clean Cu(111), 2,2,6,6-tetramethyl-3,5-heptanedione (enol) adsorbed, in-plane cell area 1.48 nm² / r2SCAN+rVV10 / shortest O–Cu distance between the molecule and the surface (O in the molecule, Cu in the surface) 2.36 Å / net Bader charge of the adsorbed molecule -0.08 e